First-principles data

crystal; case; theory; remark; result
slab of Ge(111) whose top-layer atoms are each capped with one H; etch step (*Ge)Si(OH)3 + HF(g) + H2O(g) → *GeH + H2O(g) + SiF(OH)3(g) (HF breaking the last Si-Ge back bond, with H2O as the proton's relay), 1.25 nm² supercell; transition-state theory on HSE06-D3(BJ)//r²SCAN+rVV10; r2SCAN+rVV10 missed its lab check on barriers; "log10 of the rate constant of crossing the barrier in s⁻¹ (from the adsorbed state, 25 °C) -9.8; log10 of the rate constant of crossing the barrier in s⁻¹ (from the adsorbed state, 250 °C) -1.0; log10 of the rate constant of crossing the barrier in s⁻¹ (from the adsorbed state, 600 °C) 3.6"
H-precovered InN(0001), reaction site excepted; reaction OH* + H* → H2O(g) (recombinative desorption) at two neighbouring top atoms (In-OH and In-H), 75% H coverage of the top-layer atoms, lateral cell area 1.30 nm²; transition-state theory on RPBE//r²SCAN+rVV10; "r2SCAN+rVV10 missed its lab check on barriers; the surface rearranged as it relaxed"; "log10 of the rate constant of crossing the barrier in s⁻¹ (400 °C) 6.5; log10 of the rate constant of crossing the barrier in s⁻¹ (550 °C) 7.8; log10 of the rate constant of crossing the barrier in s⁻¹ (700 °C) 8.7"